Calculated properties

DFT-HSE06 gives PbMgAsO4F [#15] a formation energy from the elements of -2.0 eV atom⁻¹.
DFT-PBEsol predicts that Mg2CoCuN2 [#47] (remark: doubtful: two programs disagree under PBEsol) has a formation energy from the elements of -0.3 eV atom⁻¹.
DFT-PBEsol gives CaMg2Hf9P3 [#164] a formation energy from the elements of -0.2 eV atom⁻¹.
TM gives ordered Ba0.5Sr0.5AuSH [#99] (remark: doubtful: it includes the strain energy of another functional's geometry) a formation energy from the elements of -0.7 eV atom⁻¹.
DFT-HSE06 predicts that Co6HfTiNbSi6 [#42] has a formation energy from the elements of -0.5 eV atom⁻¹.
optB86b-vdW gives Mg2LaRh [#63] (remark: doubtful: it includes the strain energy of another functional's geometry) a formation energy from the elements of -0.5 eV atom⁻¹.
DFT-r2SCAN gives RuPt4NiSi4 [#38] a formation energy from the elements of -0.6 eV atom⁻¹.
DFT-PBEsol gives Ti4TaGe5 [#123] a formation energy from the elements of -0.4 eV atom⁻¹.
DFT (LDA) gives GeSi8C [#160] (remark: doubtful: it includes the strain energy of another functional's geometry) a formation energy from the elements of 0.2 eV atom⁻¹.
DFT-PBEsol predicts that NbFeIr2 [P4/mmm] has a formation energy from the elements of -0.4 eV atom⁻¹.
PET-OMat-S+D3(BJ) (machine-learned potential) gives inverse perovskite LiBaH3 a formation energy from the elements of -0.6 eV atom⁻¹.
WC gives PbSiGe2 [#38] a formation energy from the elements of 0.2 eV atom⁻¹.